Formula; Case; Functional; Remark; Result
hydroxylated monoclinic HfO2 (-111) with terminal OH, bridging OH and H2O densities of 2.3, 2.3 and 2.3 nm⁻² respectively; reaction O-H* + GaMe3 → O-GaMe2* + CH4 (first ligand exchange), cell cross-section 1.31 nm² parallel to the surface; transition-state theory on RPBE//r2SCAN+rVV10; r2SCAN+rVV10 missed its lab check on barriers; "log10 r (r in s⁻¹ per free site), from the gas phase at 1 Torr and 100 °C -9.9; log10 r (r in s⁻¹ per free site), from the gas phase at 1 Torr and 200 °C -7.9; log10 r (r in s⁻¹ per free site), from the gas phase at 1 Torr and 300 °C -6.5; log10 r (r in s⁻¹ per free site), from the gas phase at 1 Torr and 400 °C -5.5"
α-quartz SiO2(0001) at an F density of 9.7 per nm²; etch step (*O)2SiF2 + CF3(g) → (*O)SiF2(CF3) + *O• (CF3• breaking the Si-O back bond, from the Si side), simulation cell with a 1.44 nm² cross-section parallel to the surface; transition-state theory on RPBE//r2SCAN+rVV10; "r2SCAN+rVV10 missed its lab check on barriers; semilocal DFT tends to lower or remove radicals' barriers"; "log10 r (r in s⁻¹ per free site) from the gas phase at 1 Torr, 25 °C -48.6; log10 r (r in s⁻¹ per free site) from the gas phase at 1 Torr, 250 °C -27.2; log10 r (r in s⁻¹ per free site) from the gas phase at 1 Torr, 600 °C -15.5"
otherwise H-terminated diamond (111) surface; reaction H(g) + NH2* → NH* + H2(g) (abstraction by a radical) at a surface C atom, H adsorbed on a neighbouring C atom, 0.88 nm² slab cell; transition-state theory on rev-vdW-DF2//r2SCAN+rVV10; r2SCAN+rVV10 missed its lab check on barriers; "log10 r (r in s⁻¹ per free site), from the gas phase at 1 Torr and 700 °C 5.1; log10 r (r in s⁻¹ per free site), from the gas phase at 1 Torr and 900 °C 5.1; log10 r (r in s⁻¹ per free site), from the gas phase at 1 Torr and 1100 °C 5.1"
bilayer-stepped 4H-SiC(0001), otherwise H-saturated; reaction H(g) + SiH2Cl* → SiH2* + HCl(g) (abstraction by a radical) at a surface C atom at a step's edge, H adsorbed on a neighbouring C atom, 2.62 nm² slab cell; transition-state theory on HSE06-D3(BJ)//r2SCAN+rVV10; r2SCAN+rVV10 missed its lab check on barriers; "log10 r (r in s⁻¹ per free site), from the gas phase at 1 Torr and 1100 °C 3.7; log10 r (r in s⁻¹ per free site), from the gas phase at 1 Torr and 1350 °C 4.1; log10 r (r in s⁻¹ per free site), from the gas phase at 1 Torr and 1600 °C 4.3"